Formula, Symmetry, Case, Method, Remark, Result, lab value
trigonal Hg2 Mg1 Te6 Zn3, "P3m1, #156", -3.6% axial strain in the [0001] direction, vdW-DF3-opt1, -, volume 30.9 Å³/atom, -
rhombohedral La1 S2 Sc1, "R3m, #160", -, PET-OMat-S (machine-learned potential), -, lowest optical phonon at the zone centre (negative if imaginary) 132.5 cm⁻¹, -
ZnInAsSe, R3m, "+1% biaxial strain in the (0001) plane, other dimensions held", HSE06, -, "calculated smallest direct gap 0.929 eV; energy relative to the unstrained cell 1.972 meV/atom; mean in-plane stress, positive in tension 1.371 GPa", -
tetragonal Al1 Cu2 La1 Mg1, "I4̄m2, #119", -, HSE06, -, lowest optical phonon at the zone centre (negative if imaginary) 103.7 cm⁻¹, -
orthorhombic Nb1 Ni5, "Cmmm, #65", -, HSE06, -, volume 11.5 Å³/atom, -
tetragonal Cd1 In2 S4, "P4̄2m, #111", -, PBEsol, -, static dielectric constant 10.0, Cd1 In2 S4 (Fd-3m): static permittivity = 17
orthorhombic Si7 Sn1, "Amm2, #38", +0.75% axial strain in the [001] direction, r2SCAN, -, lowest optical phonon at the zone centre (negative if imaginary) 67.75 cm⁻¹; mean lattice thermal conductivity at 300 K 50.11 W/(m K); mean lattice thermal conductivity at 300 K with a single isotope of each element 55.63 W/(m K), -
cubic As3 B4 N1, "P4̄3m, #215", -, PBEsol, -, energy of mixing from BN and BAs in the F-43m structure 445.5 meV/atom, -
monoclinic Ga2 Mg1 Se2 Te2, "C2, #5", (100) plane strained biaxially by +2%, r²SCAN+D3(BJ), -, volume 29.0 Å³/atom, -
orthorhombic Hf1 N2 V1, "Pmmn, #59", -, r²SCAN+SOC, not the ground state; doubtful: it includes the strain energy of another functional's geometry, formation energy -1.48 eV/atom, -
YZrInGa, P4mm, on the lattice of ScZrInGa, HSE06, -, density of states within about 0.2 eV of the Fermi level 0.622 states/eV per atom, -
La3In2, Immm, "-3.6% biaxial strain in the (010) plane, other dimensions held", r²SCAN+SOC, -, "density of states within about 0.2 eV of the Fermi level 0.689 states/eV per atom; energy relative to the unstrained cell 26.65 meV/atom; mean in-plane stress, positive in tension -3.978 GPa", -